Si2N2O(010) covered by TiSi2(111) (Fddd), fit 2
functional: r²SCAN+rVV10
remark: this method failed a lab check: work of separation
separation work: 1.58 J m-2

a-Al2O3 with a Tc3Ru overlayer
functional: r2SCAN
remark: a learned potential made the glass
separated-electrode WF: 4.25 eV
work of separation W_sep without relaxation: 1.90 J m-2

P42/mnm MgH2(100) on Pa-3 ZnSe2(100)
functional: r²SCAN+rVV10 with HSE06 band edges
valence band offset of MgH2 with respect to ZnSe2: -2.72 eV
conduction band offset of MgH2 with respect to ZnSe2: 0.502 eV

Fm-3m Al(111) on I4/mmm Sr4As2O(101)
functional: r²SCAN+rVV10
d_min (film–substrate): 2.50 angstrom
dipole potential step across the interface: 1.96 eV

ScAlN2(010) [wurtzite (10-10)] covered by AlInAs2(100) [zincblende (110)]
functional: r²SCAN+rVV10
separation work: 1.63 J m-2
d_min (film–substrate): 1.83 angstrom
dipole potential step across the interface: 2.87 eV

P-3m1 ZrTe2(0001) on Pm-3m CsPbCl3(100)
functional: r²SCAN+rVV10 with HSE06 band edges
remark: this method failed a lab check: a barrier's change between two metals on one substrate
barrier height ΦBp: -0.0477 eV

Pd7Se2(10-1) covered by Ag(111)
functional: r²SCAN+rVV10
separation work: 2.32 J m-2
d_min (film–substrate): 2.58 angstrom
contact potential difference (CPD): -0.582 eV

MgSe2(110) covered by Mo3B2(100)
functional: r²SCAN+rVV10
d_min (film–substrate): 2.13 angstrom
dipole potential step across the interface: -0.126 eV

rhombohedral InSe(0001) covered by LaSn3(111)
functional: r²SCAN+rVV10
d_min (film–substrate): 3.22 angstrom
dipole potential step across the interface: -0.540 eV

GaSb/In0.5Al0.5As0.8125Sb0.1875 on GaSb(001)
functional: HSE06+SOC
conduction band offset of In0.5Al0.5As0.8125Sb0.1875 with respect to GaSb: -0.287 eV
valence band offset of GaSb with respect to In0.5Al0.5As0.8125Sb0.1875: 0.592 eV
calculated bandgap of GaSb: 0.589 eV
calculated bandgap of In0.5Al0.5As0.8125Sb0.1875: 0.895 eV

Sr2GeSe4(100) covered by LaCuO3(11-20)
functional: r²SCAN+rVV10
d_min (film–substrate): 1.80 angstrom
dipole potential step across the interface: 2.69 eV

AlInP2(001) [zincblende (100)] grown on Sr2Sn(001)
functional: r²SCAN+rVV10 with HSE06 band edges
valence band offset of AlInP2 with respect to Sr2Sn: -0.779 eV
conduction band offset of AlInP2 with respect to Sr2Sn: 0.880 eV

BaMg2Bi2(0001) covered by BaMg2P2(10-11), fit 2
functional: r²SCAN+rVV10
separation work: 0.782 J m-2
d_min (film–substrate): 2.50 angstrom
dipole potential step across the interface: -0.883 eV

Pd(001)/anatase-structured TiO2(101)
functional: r²SCAN+rVV10
interface distance d_int: 1.75 angstrom

P4/nmm BaZrN2(001) on Fd-3m ZnAl2O4(100)
functional: r²SCAN+rVV10 with HSE06 band edges
valence band offset of BaZrN2 with respect to ZnAl2O4: 3.44 eV
conduction band offset of BaZrN2 with respect to ZnAl2O4: -0.619 eV

InBi(001)/AlGaN2(010) [wurtzite (10-10)] stack
functional: r²SCAN+rVV10 with HSE06 band edges
remark: this method failed a lab check: a barrier's change between two metals on one substrate
barrier height ΦBn: 2.33 eV
barrier height ΦBp: 2.06 eV

YScO3(100) covered by LiZnP(110), fit 2
functional: r²SCAN+rVV10
separation work: 1.35 J m-2
d_min (film–substrate): 1.89 angstrom
dipole potential step across the interface: 0.464 eV

hexagonal CdSe(10-10) covered by Sr4P2O(101)
functional: r²SCAN+rVV10
separation work: 0.944 J m-2
d_min (film–substrate): 2.46 angstrom
dipole potential step across the interface: -2.60 eV

InI(010) covered by Pb(110)
functional: r²SCAN+rVV10
d_min (film–substrate): 3.39 angstrom
dipole potential step across the interface: 0.00129 eV

Ti(0001)/YF3(010) stack
functional: r²SCAN+rVV10 with HSE06 band edges
remark: this method failed a lab check: a barrier's change between two metals on one substrate
barrier height ΦBn: 2.96 eV
barrier height ΦBp: 7.35 eV

YGe(010) covered by Na(110)
functional: r²SCAN+rVV10
separation work: 0.922 J m-2
d_min (film–substrate): 2.93 angstrom
contact potential difference (CPD): -1.55 eV

α-NaFeO2-type SrHfN2 (space group R-3m, No. 166)
functional: r²SCAN+rVV10
elastic shear modulus: 126 GPa
elastic modulus (E): 304 GPa

TiC(100)/Ba3As14(001) stack
functional: r²SCAN+rVV10 with HSE06 band edges
remark: this method failed a lab check: a barrier's change between two metals on one substrate
barrier height ΦBn: 0.514 eV
barrier height ΦBp: 1.24 eV

R3m GeTe(11-20) on Fd-3m C(100), fit 3
functional: r²SCAN+rVV10
d_min (film–substrate): 2.02 angstrom

MoSe2(0001) covered by NiGe(001)
functional: r²SCAN+rVV10
d_min (film–substrate): 2.61 angstrom
dipole potential step across the interface: 0.124 eV

AlGaN2(100) [wurtzite (11-20)] covered by cubic LaAlO3(110), fit 2
functional: r²SCAN+rVV10
separation work: 2.18 J m-2
d_min (film–substrate): 1.78 angstrom
dipole potential step across the interface: -0.664 eV

NdScO3(101) grown on GaAs(100), fit 2
functional: r²SCAN+rVV10 with HSE06 band edges
remark: 4f levels left out
valence band offset of NdScO3 with respect to GaAs: -3.16 eV
conduction band offset of NdScO3 with respect to GaAs: 1.65 eV

Cu2ZnSiTe4(001) covered by In(001)
functional: r²SCAN+rVV10
remark: this method failed a lab check: work of separation
separation work: 0.671 J m-2

Fddd TiGe2(010) on Pa-3 PdAs2(111)
functional: r²SCAN+rVV10
separation work: 2.24 J m-2
d_min (film–substrate): 2.38 angstrom
contact potential difference (CPD): -0.302 eV

SiO2(110) (I-42d) covered by SrGeO3(10-1)
functional: r²SCAN+rVV10
separation work: 1.11 J m-2
d_min (film–substrate): 1.61 angstrom
dipole potential step across the interface: -0.159 eV

Te3SeO8(001) grown on CuInSe2(110)
functional: r²SCAN+rVV10 with HSE06 band edges
valence band offset of Te3SeO8 with respect to CuInSe2: -2.45 eV
conduction band offset of Te3SeO8 with respect to CuInSe2: 0.729 eV

P63/mcm Ta5N6(0001) on R-3m Sb2Te3(0001)
functional: r²SCAN+rVV10
remark: this method failed a lab check: work of separation
separation work: 1.59 J m-2